{"compound": "ordered Hf0.25Zr0.25Ti0.5O2", "space_group": "Cmm2, #35", "method": "MACE-MPA-0+D3(BJ) (machine-learned potential)", "E_form [eV/atom]": -3.4}
{"compound": "ordered W0.25Mo0.75O3", "space_group": "Pm, #6", "method": "GGA-PBEsol", "remark": "doubtful: it includes the strain energy of another functional's geometry", "E_form [eV/atom]": -2.0}
{"compound": "Sn4S7Se", "space_group": "R3m", "method": "GGA-PBE", "E_form [eV/atom]": -0.4}
{"compound": "Bi2Zn3S2Cl8", "space_group": "C2/m, #12", "method": "r²SCAN+rVV10", "remark": "doubtful: it includes the strain energy of another functional's geometry", "E_form [eV/atom]": -1.1}
{"compound": "Ru4GeSi3", "space_group": "R3", "method": "r²SCAN", "E_form [eV/atom]": -0.5}
{"compound": "HfSi2O6", "space_group": "C222", "method": "r²SCAN", "remark": "doubtful: it includes the strain energy of another functional's geometry", "E_form [eV/atom]": -3.2}
{"compound": "InGa3AlP5", "space_group": "Imm2", "method": "GGA-PBEsol", "remark": "doubtful: it includes the strain energy of another functional's geometry", "E_form [eV/atom]": -0.4}
{"compound": "CoPtGeSi", "space_group": "Pmc2_1, #26", "method": "r²SCAN", "remark": "doubtful: it includes the strain energy of another functional's geometry", "E_form [eV/atom]": -0.4}
{"compound": "Pb2CGe", "space_group": "R3m, #160", "method": "SCAN", "remark": "doubtful: it includes the strain energy of another functional's geometry", "E_form [eV/atom]": 1.0}
{"compound": "Sn2NbS5Se", "space_group": "P3m1, #156", "method": "r²SCAN+D3(BJ)", "E_form [eV/atom]": -0.7}
{"compound": "ordered HgS0.2Se0.6Te0.2", "space_group": "Imm2, #44", "method": "DFT-LDA", "remark": "doubtful: it includes the strain energy of another functional's geometry", "E_form [eV/atom]": -0.2}
{"compound": "Si5C3Ge2", "space_group": "Imm2, #44", "method": "GGA-PBE", "E_form [eV/atom]": 0.5}
{"compound": "SnTiPb2O6", "space_group": "P4/mmm, #123", "method": "r²SCAN", "E_form [eV/atom]": -2.1}
{"compound": "HgPbSe2", "space_group": "P3m1, #156", "method": "rVV10", "E_form [eV/atom]": -0.2}
{"compound": "NiZrGe2Si2", "space_group": "C2, #5", "method": "GGA-PBE", "E_form [eV/atom]": -0.1}
{"compound": "PbSiGe2", "space_group": "P1, #1", "system": "P1 ordering, 58% unlike pairs", "method": "revTPSS", "remark": "doubtful: it includes the strain energy of another functional's geometry", "E_form [eV/atom]": 0.3}
{"compound": "AlMnHf", "space_group": "Amm2, #38", "method": "GGA-PBE", "E_form [eV/atom]": -0.4}
{"compound": "GeSiO4", "space_group": "P21/c", "method": "revPBE", "remark": "doubtful: it includes the strain energy of another functional's geometry", "E_form [eV/atom]": -1.8}
{"compound": "ordered Mo0.5W0.5Te2", "space_group": "P-3m1, #164", "method": "DFT-LDA", "remark": "doubtful: it includes the strain energy of another functional's geometry", "E_form [eV/atom]": -0.2}
{"compound": "FeCl2", "space_group": "R-3m, #166", "experimental value": "formation enthalpy = -341.79 kJ/mol, or -1.1808 eV/atom (298.15 K)", "method": "GGA-PBEsol", "remark": "doubtful: it includes the strain energy of another functional's geometry", "E_form [eV/atom]": -0.8}
{"compound": "MgGeO2", "space_group": "P3m1", "method": "r²SCAN", "remark": "doubtful: it includes the strain energy of another functional's geometry", "E_form [eV/atom]": -1.8}
{"compound": "NbAl2SbO8", "space_group": "Cm, #8", "method": "MACE-MPA-0 (machine-learned potential)", "E_form [eV/atom]": -2.5}
{"compound": "RbCoS2O8", "space_group": "C2/m", "method": "PBE+U", "E_form [eV/atom]": -1.8}
{"compound": "TaSSe", "space_group": "R3m", "method": "LAK", "remark": "doubtful: it includes the strain energy of another functional's geometry", "E_form [eV/atom]": -1.0}
{"compound": "AlIn2N2Sb", "space_group": "Imm2, #44", "method": "r²SCAN", "remark": "doubtful: it includes the strain energy of another functional's geometry", "E_form [eV/atom]": -0.1}
{"compound": "ordered Ta0.5Nb0.5C", "space_group": "P-3m1, #164", "method": "GGA-PBE", "E_form [eV/atom]": -0.7}
{"compound": "V3NbC4", "space_group": "Cmmm", "method": "optB88-vdW", "remark": "doubtful: it includes the strain energy of another functional's geometry", "E_form [eV/atom]": -0.5}
{"compound": "Ta4Pb4C5Ge3", "space_group": "P3m1", "method": "vdW-DF-C09", "remark": "doubtful: it includes the strain energy of another functional's geometry", "E_form [eV/atom]": 0.8}
{"compound": "GeHf5N8", "space_group": "Pm, #6", "method": "GGA-PBE", "E_form [eV/atom]": -1.2}
{"compound": "Al3TeSeS", "system": "sheet", "method": "DFT-LDA", "E_form [eV/atom]": -0.6}
{"compound": "Nb2HfN3", "space_group": "P4/mmm, #123", "method": "PET-OMat-S (machine-learned potential)", "E_form [eV/atom]": -1.2}
{"compound": "ordered Ga0.6Al0.4Sb", "space_group": "Imm2, #44", "method": "r²SCAN+rVV10", "remark": "doubtful: it includes the strain energy of another functional's geometry", "E_form [eV/atom]": -0.2}